- Mo2Ru3Si3Ge2 [P2/m, no. 10], neutral vacant Ru site (next to 2 Ge, 2 Mo, 4 Ru and 6 Si), 30 atoms/cell: r2SCAN meta-GGA mean density of states in a window of roughly ±0.4 eV centred on EF 0.546 states/eV per atom